Relaxed structures from a DFT study of CC(O)CHCO adsorbed on Rh(100)

They can include metastable forms and reference structures, such as a clean host or a free molecule. Learned potentials proposed many of the starting structures, and made any amorphous part.

A slab (C4HO2Rh80), relaxed in rev-vdW-DF2 with the first 48 atoms held:
87
Lattice="10.7803 0 0 0 10.7803 0 0 0 25" pbc="T T F"
Rh 0 0 6
Rh 2.695 0 6
Rh 5.39 0 6
Rh 8.085 0 6
Rh 0 2.695 6
Rh 2.695 2.695 6
Rh 5.39 2.695 6
Rh 8.085 2.695 6
Rh 0 5.39 6
Rh 2.695 5.39 6
Rh 5.39 5.39 6
Rh 8.085 5.39 6
Rh 0 8.085 6
Rh 2.695 8.085 6
Rh 5.39 8.085 6
Rh 8.085 8.085 6
Rh 1.347 1.347 7.906
Rh 4.043 1.347 7.906
Rh 6.738 1.347 7.906
Rh 9.433 1.347 7.906
Rh 1.347 4.043 7.906
Rh 4.043 4.043 7.906
Rh 6.738 4.043 7.906
Rh 9.433 4.043 7.906
Rh 1.347 6.738 7.906
Rh 4.043 6.738 7.906
Rh 6.738 6.738 7.906
Rh 9.433 6.738 7.906
Rh 1.347 9.433 7.906
Rh 4.043 9.433 7.906
Rh 6.738 9.433 7.906
Rh 9.433 9.433 7.906
Rh 0 0 9.811
Rh 2.695 0 9.811
Rh 5.39 0 9.811
Rh 8.085 0 9.811
Rh 0 2.695 9.811
Rh 2.695 2.695 9.811
Rh 5.39 2.695 9.811
Rh 8.085 2.695 9.811
Rh 0 5.39 9.811
Rh 2.695 5.39 9.811
Rh 5.39 5.39 9.811
Rh 8.085 5.39 9.811
Rh 0 8.085 9.811
Rh 2.695 8.085 9.811
Rh 5.39 8.085 9.811
Rh 8.085 8.085 9.811
Rh 1.343 1.347 11.716
Rh 4.054 1.34 11.737
Rh 9.416 1.329 11.74
Rh 6.738 1.364 11.731
Rh 1.35 4.043 11.718
Rh 9.443 4.031 11.699
Rh 4.048 4.059 11.729
Rh 6.731 4.052 11.732
Rh 1.34 6.739 11.735
Rh 4.036 6.745 11.741
Rh 6.725 6.739 11.723
Rh 9.428 6.742 11.724
Rh 1.333 9.43 11.726
Rh 4.043 9.428 11.731
Rh 6.739 9.45 11.73
Rh 9.42 9.427 11.728
Rh 0.011 0.002 13.548
Rh 2.671 0.006 13.546
Rh 0.003 2.698 13.546
Rh 2.687 2.695 13.549
Rh 5.383 2.706 13.54
Rh 8.101 2.716 13.542
Rh 0 5.38 13.54
Rh 2.677 5.384 13.547
Rh 2.657 8.094 13.546
Rh 8.146 0.045 13.614
Rh 5.329 0.064 13.6
Rh 8.142 5.353 13.614
Rh 10.749 8.086 13.556
Rh 5.351 5.329 13.728
Rh 5.279 8.146 13.693
Rh 8.039 8.125 13.765
C 6.983 6.587 14.517
C 6.73 9.024 15.079
O 6.78 10.339 15.191
C 5.968 6.811 15.546
C 5.809 8.218 15.838
O 5.229 5.809 15.883
H 5.106 8.621 16.569

A slab (C4HO2Rh80), relaxed in rev-vdW-DF2 with the first 48 atoms held:
87
Lattice="10.7803 0 0 0 10.7803 0 0 0 25" pbc="T T F"
Rh 0 0 6
Rh 2.695 0 6
Rh 5.39 0 6
Rh 8.085 0 6
Rh 0 2.695 6
Rh 2.695 2.695 6
Rh 5.39 2.695 6
Rh 8.085 2.695 6
Rh 0 5.39 6
Rh 2.695 5.39 6
Rh 5.39 5.39 6
Rh 8.085 5.39 6
Rh 0 8.085 6
Rh 2.695 8.085 6
Rh 5.39 8.085 6
Rh 8.085 8.085 6
Rh 1.347 1.347 7.906
Rh 4.043 1.347 7.906
Rh 6.738 1.347 7.906
Rh 9.433 1.347 7.906
Rh 1.347 4.043 7.906
Rh 4.043 4.043 7.906
Rh 6.738 4.043 7.906
Rh 9.433 4.043 7.906
Rh 1.347 6.738 7.906
Rh 4.043 6.738 7.906
Rh 6.738 6.738 7.906
Rh 9.433 6.738 7.906
Rh 1.347 9.433 7.906
Rh 4.043 9.433 7.906
Rh 6.738 9.433 7.906
Rh 9.433 9.433 7.906
Rh 0 0 9.811
Rh 2.695 0 9.811
Rh 5.39 0 9.811
Rh 8.085 0 9.811
Rh 0 2.695 9.811
Rh 2.695 2.695 9.811
Rh 5.39 2.695 9.811
Rh 8.085 2.695 9.811
Rh 0 5.39 9.811
Rh 2.695 5.39 9.811
Rh 5.39 5.39 9.811
Rh 8.085 5.39 9.811
Rh 0 8.085 9.811
Rh 2.695 8.085 9.811
Rh 5.39 8.085 9.811
Rh 8.085 8.085 9.811
Rh 1.343 1.349 11.723
Rh 4.042 1.346 11.718
Rh 6.745 1.339 11.734
Rh 9.429 1.341 11.743
Rh 1.346 4.034 11.709
Rh 6.743 4.042 11.738
Rh 9.417 4.044 11.742
Rh 4.053 4.054 11.739
Rh 1.345 6.742 11.715
Rh 4.027 6.738 11.735
Rh 6.725 6.734 11.74
Rh 9.42 6.735 11.712
Rh 1.356 9.446 11.703
Rh 4.055 9.42 11.737
Rh 6.746 9.425 11.729
Rh 9.431 9.427 11.73
Rh 2.689 0.002 13.548
Rh 5.387 0.014 13.546
Rh 0.008 2.698 13.547
Rh 2.688 2.694 13.548
Rh 5.384 2.674 13.547
Rh 2.664 5.381 13.537
Rh 2.664 8.099 13.541
Rh 0.007 10.774 13.546
Rh 8.083 2.664 13.558
Rh 5.338 5.324 13.597
Rh 0.005 5.399 13.6
Rh 0.005 8.108 13.614
Rh 5.348 8.163 13.601
Rh 8.086 10.742 13.56
Rh 8.058 8.012 13.748
Rh 8.08 5.293 13.769
C 9.626 6.806 14.551
C 7.11 6.746 15.055
O 5.787 6.775 15.136
C 7.896 5.926 15.914
C 9.324 6.307 15.948
H 7.451 5.289 16.683
O 10.121 6.144 16.854

A slab (C4HO2Rh80), relaxed in rev-vdW-DF2 with the first 48 atoms held:
87
Lattice="10.7803 0 0 0 10.7803 0 0 0 25" pbc="T T F"
Rh 0 0 6
Rh 2.695 0 6
Rh 5.39 0 6
Rh 8.085 0 6
Rh 0 2.695 6
Rh 2.695 2.695 6
Rh 5.39 2.695 6
Rh 8.085 2.695 6
Rh 0 5.39 6
Rh 2.695 5.39 6
Rh 5.39 5.39 6
Rh 8.085 5.39 6
Rh 0 8.085 6
Rh 2.695 8.085 6
Rh 5.39 8.085 6
Rh 8.085 8.085 6
Rh 1.347 1.347 7.906
Rh 4.043 1.347 7.906
Rh 6.738 1.347 7.906
Rh 9.433 1.347 7.906
Rh 1.347 4.043 7.906
Rh 4.043 4.043 7.906
Rh 6.738 4.043 7.906
Rh 9.433 4.043 7.906
Rh 1.347 6.738 7.906
Rh 4.043 6.738 7.906
Rh 6.738 6.738 7.906
Rh 9.433 6.738 7.906
Rh 1.347 9.433 7.906
Rh 4.043 9.433 7.906
Rh 6.738 9.433 7.906
Rh 9.433 9.433 7.906
Rh 0 0 9.811
Rh 2.695 0 9.811
Rh 5.39 0 9.811
Rh 8.085 0 9.811
Rh 0 2.695 9.811
Rh 2.695 2.695 9.811
Rh 5.39 2.695 9.811
Rh 8.085 2.695 9.811
Rh 0 5.39 9.811
Rh 2.695 5.39 9.811
Rh 5.39 5.39 9.811
Rh 8.085 5.39 9.811
Rh 0 8.085 9.811
Rh 2.695 8.085 9.811
Rh 5.39 8.085 9.811
Rh 8.085 8.085 9.811
Rh 4.061 1.331 11.739
Rh 6.743 1.335 11.728
Rh 9.429 1.342 11.724
Rh 1.359 1.358 11.699
Rh 1.347 4.045 11.718
Rh 4.043 4.038 11.716
Rh 6.74 4.028 11.726
Rh 9.431 4.034 11.735
Rh 1.331 6.743 11.728
Rh 4.051 6.749 11.737
Rh 6.742 6.739 11.732
Rh 9.425 6.731 11.741
Rh 1.338 9.426 11.732
Rh 4.027 9.433 11.731
Rh 6.72 9.434 11.73
Rh 9.431 9.42 11.723
Rh 2.674 0.016 13.542
Rh 0.01 2.695 13.54
Rh 2.692 2.698 13.546
Rh 5.388 2.706 13.548
Rh 0.006 5.372 13.547
Rh 2.696 5.382 13.549
Rh 5.384 5.366 13.546
Rh 8.076 5.352 13.546
Rh 2.684 8.079 13.54
Rh 0.037 0.056 13.614
Rh 5.345 0.062 13.614
Rh 8.084 2.664 13.556
Rh 5.327 8.025 13.601
Rh 0.063 8.045 13.728
Rh 8.024 7.973 13.695
Rh 8.044 10.733 13.764
C 9.582 9.671 14.512
C 7.145 9.426 15.078
O 5.831 9.474 15.19
C 9.358 8.662 15.546
C 7.951 8.507 15.84
O 10.36 7.923 15.885
H 7.547 7.808 16.574

A slab (C4HO2Rh80), relaxed in rev-vdW-DF2 with the first 48 atoms held:
87
Lattice="10.7803 0 0 0 10.7803 0 0 0 25" pbc="T T F"
Rh 0 0 6
Rh 2.695 0 6
Rh 5.39 0 6
Rh 8.085 0 6
Rh 0 2.695 6
Rh 2.695 2.695 6
Rh 5.39 2.695 6
Rh 8.085 2.695 6
Rh 0 5.39 6
Rh 2.695 5.39 6
Rh 5.39 5.39 6
Rh 8.085 5.39 6
Rh 0 8.085 6
Rh 2.695 8.085 6
Rh 5.39 8.085 6
Rh 8.085 8.085 6
Rh 1.347 1.347 7.906
Rh 4.043 1.347 7.906
Rh 6.738 1.347 7.906
Rh 9.433 1.347 7.906
Rh 1.347 4.043 7.906
Rh 4.043 4.043 7.906
Rh 6.738 4.043 7.906
Rh 9.433 4.043 7.906
Rh 1.347 6.738 7.906
Rh 4.043 6.738 7.906
Rh 6.738 6.738 7.906
Rh 9.433 6.738 7.906
Rh 1.347 9.433 7.906
Rh 4.043 9.433 7.906
Rh 6.738 9.433 7.906
Rh 9.433 9.433 7.906
Rh 0 0 9.811
Rh 2.695 0 9.811
Rh 5.39 0 9.811
Rh 8.085 0 9.811
Rh 0 2.695 9.811
Rh 2.695 2.695 9.811
Rh 5.39 2.695 9.811
Rh 8.085 2.695 9.811
Rh 0 5.39 9.811
Rh 2.695 5.39 9.811
Rh 5.39 5.39 9.811
Rh 8.085 5.39 9.811
Rh 0 8.085 9.811
Rh 2.695 8.085 9.811
Rh 5.39 8.085 9.811
Rh 8.085 8.085 9.811
Rh 4.037 1.349 11.73
Rh 1.345 1.36 11.712
Rh 6.731 1.351 11.743
Rh 9.435 1.363 11.742
Rh 4.035 4.035 11.729
Rh 6.729 4.035 11.734
Rh 9.432 4.037 11.737
Rh 1.344 4.056 11.74
Rh 4.03 6.725 11.737
Rh 6.736 6.739 11.719
Rh 9.444 6.727 11.739
Rh 1.348 6.753 11.735
Rh 1.353 9.436 11.715
Rh 4.056 9.424 11.703
Rh 6.739 9.437 11.723
Rh 9.424 9.434 11.709
Rh 5.404 5.393 13.546
Rh 8.064 5.397 13.547
Rh 2.709 8.116 13.541
Rh 5.393 8.091 13.548
Rh 8.084 8.093 13.548
Rh 10.772 8.117 13.537
Rh 5.384 10.773 13.546
Rh 8.088 10.773 13.548
Rh 5.352 2.694 13.56
Rh 8.055 2.697 13.558
Rh 2.773 5.432 13.601
Rh 10.714 5.443 13.597
Rh 0.009 10.776 13.6
Rh 2.719 10.775 13.615
Rh 2.622 2.722 13.748
Rh 10.683 2.7 13.769
C 1.416 1.153 14.552
C 1.356 3.67 15.055
O 1.384 4.993 15.135
C 0.919 1.457 15.949
C 0.537 2.884 15.914
H 10.681 3.33 16.682
O 0.76 0.661 16.857

A slab (C4HO2Rh80), relaxed in rev-vdW-DF2 with the first 48 atoms held:
87
Lattice="10.7803 0 0 0 10.7803 0 0 0 25" pbc="T T F"
Rh 0 0 6
Rh 2.695 0 6
Rh 5.39 0 6
Rh 8.085 0 6
Rh 0 2.695 6
Rh 2.695 2.695 6
Rh 5.39 2.695 6
Rh 8.085 2.695 6
Rh 0 5.39 6
Rh 2.695 5.39 6
Rh 5.39 5.39 6
Rh 8.085 5.39 6
Rh 0 8.085 6
Rh 2.695 8.085 6
Rh 5.39 8.085 6
Rh 8.085 8.085 6
Rh 1.347 1.347 7.906
Rh 4.043 1.347 7.906
Rh 6.738 1.347 7.906
Rh 9.433 1.347 7.906
Rh 1.347 4.043 7.906
Rh 4.043 4.043 7.906
Rh 6.738 4.043 7.906
Rh 9.433 4.043 7.906
Rh 1.347 6.738 7.906
Rh 4.043 6.738 7.906
Rh 6.738 6.738 7.906
Rh 9.433 6.738 7.906
Rh 1.347 9.433 7.906
Rh 4.043 9.433 7.906
Rh 6.738 9.433 7.906
Rh 9.433 9.433 7.906
Rh 0 0 9.811
Rh 2.695 0 9.811
Rh 5.39 0 9.811
Rh 8.085 0 9.811
Rh 0 2.695 9.811
Rh 2.695 2.695 9.811
Rh 5.39 2.695 9.811
Rh 8.085 2.695 9.811
Rh 0 5.39 9.811
Rh 2.695 5.39 9.811
Rh 5.39 5.39 9.811
Rh 8.085 5.39 9.811
Rh 0 8.085 9.811
Rh 2.695 8.085 9.811
Rh 5.39 8.085 9.811
Rh 8.085 8.085 9.811
Rh 4.03 1.349 11.723
Rh 9.425 1.349 11.735
Rh 1.341 1.355 11.741
Rh 6.732 1.352 11.724
Rh 1.348 4.038 11.731
Rh 6.725 4.037 11.728
Rh 9.418 4.04 11.726
Rh 4.044 4.06 11.73
Rh 1.358 6.73 11.737
Rh 6.721 6.719 11.74
Rh 9.428 6.738 11.716
Rh 4.043 6.754 11.731
Rh 1.353 9.449 11.729
Rh 4.036 9.442 11.732
Rh 6.748 9.421 11.699
Rh 9.435 9.434 11.718
Rh 10.742 2.704 13.546
Rh 8.096 5.392 13.548
Rh 10.756 5.396 13.546
Rh 2.688 8.097 13.54
Rh 5.406 8.107 13.542
Rh 8.088 8.088 13.546
Rh 10.772 8.085 13.549
Rh 8.085 10.771 13.54
Rh 10.762 10.774 13.547
Rh 8.054 2.696 13.557
Rh 5.451 5.435 13.614
Rh 2.635 5.454 13.6
Rh 5.446 10.743 13.614
Rh 2.583 2.757 13.694
Rh 2.656 10.72 13.728
Rh 5.342 2.735 13.765
C 4.286 1.197 14.517
C 4.033 3.634 15.079
O 4.084 4.948 15.192
C 3.272 1.421 15.547
C 3.113 2.828 15.839
O 2.534 0.419 15.885
H 2.411 3.231 16.571
